First-principles data

ordered Zr$_{0.25}$Ti$_{0.75}$ in Cmcm, #63; DFT-r2SCAN; mean Bader basin volume (Zr) 23.8 Å³; mean Bader basin volume (Ti) 17.2 Å³
TiTaTe$_{4}$ in P2/m, #10; r2SCAN+rVV10; mean Bader basin volume (Ti) 10.9 Å³; mean Bader basin volume (Ta) 15.7 Å³; mean Bader basin volume (Te) 35.4 Å³
SrCaMgAg in F$\bar{4}$3m, #216; DFT-r2SCAN; mean Bader basin volume (Sr) 22.6 Å³; mean Bader basin volume (Ca) 17.9 Å³; mean Bader basin volume (Mg) 37.6 Å³; mean Bader basin volume (Ag) 43.8 Å³
Cu$_{3}$Ag$_{4}$ in I4mm, #107; DFT-r2SCAN; mean Bader basin volume (Cu) 12.3 Å³; mean Bader basin volume (Ag) 16.7 Å³
CaLaPt$_{2}$Si$_{2}$ in P$\bar{3}$m1, #164; DFT-r2SCAN; mean Bader basin volume (Ca) 13.6 Å³; mean Bader basin volume (La) 21.6 Å³; mean Bader basin volume (Pt) 29.7 Å³; mean Bader basin volume (Si) 17.8 Å³
Ba$_{3}$IrN$_{3}$ in P6$_{3}$/m, #176; DFT-r2SCAN; mean Bader basin volume (Ba) 28.3 Å³; mean Bader basin volume (Ir) 22.0 Å³; mean Bader basin volume (N) 16.4 Å³
YbTaO4 in P2/c; DFT-r2SCAN; mean Bader basin volume (Yb) 11.7 Å³; mean Bader basin volume (Ta) 9.3 Å³; mean Bader basin volume (O) 12.6 Å³
ordered Mg$_{0.5}$Cd$_{0.5}$Se in I$\bar{4}$2d, #122; r2SCAN+rVV10; mean Bader basin volume (Mg) 6.8 Å³; mean Bader basin volume (Cd) 22.0 Å³; mean Bader basin volume (Se) 39.9 Å³
Cs$_{2}$AmO$_{2}$F$_{4}$ in C2/m, #12; DFT-r2SCAN; mean Bader basin volume (Cs) 34.0 Å³; mean Bader basin volume (Am) 14.1 Å³; mean Bader basin volume (O) 16.7 Å³; mean Bader basin volume (F) 16.4 Å³
ScNiP2 in P4/nmm; DFT-r2SCAN; mean Bader basin volume (Sc) 10.3 Å³; mean Bader basin volume (Ni) 10.8 Å³; mean Bader basin volume (P) 18.6 Å³
Cs$_{4}$Au$_{7}$Sn$_{2}$ in R$\bar{3}$m, #166; DFT-r2SCAN; mean Bader basin volume (Cs) 35.8 Å³; mean Bader basin volume (Au) 30.0 Å³; mean Bader basin volume (Sn) 28.6 Å³
MgNb$_{5}$Ru$_{6}$ in Immm, #71; DFT-r2SCAN; mean Bader basin volume (Mg) 4.9 Å³; mean Bader basin volume (Nb) 13.2 Å³; mean Bader basin volume (Ru) 19.2 Å³